DFT results

When CsS2Sb in P21/c (geometry from r2SCAN plus rVV10 nonlocal correlation) is calculated with TASK, the theoretical band gap is 2.77 eV. When CdCsGdSe3 in Cmcm (geometry from r2SCAN plus rVV10 nonlocal correlation) is calculated with r²SCANh, the theoretical band gap is 3.25 eV. Experimentally, it has a band gap of 2.54 eV (single crystal, (001) face). We ran r²SCAN0 on KAg11V4O16 in Pbca and found that its theoretical band gap is 3.25 eV. We ran CAM-B3LYP on B12Ga3IK3S12Sm in P6322 (structure from r2SCAN relaxation) (remark: 4f levels left out) and found that its theoretical band gap is 6.40 eV. As measured, it has an optical gap of 2.35 eV (diffuse reflectance).